rev-vdW-DF2 gives a single I-for-Si substitution 0.5 Å deep in the Si/Ti-terminated C54-TiSi2(131) slab (cell edges a₀ < b₀ < c₀, I sits off the site in the optimized structure) (remark: metastable, as the impurity lies lower away from the site) a Δz of I from the topmost clean-surface atoms (positive outward) of 1.53 angstrom, an I offset from the lattice site of 2.27 angstrom, a distance between I and the closest Ti atom of 2.92 angstrom, a distance between I and the closest Si atom of 2.97 angstrom, a net Bader charge of I of -0.49 e and a maximum relaxation distance of any host atom of 1.13 angstrom.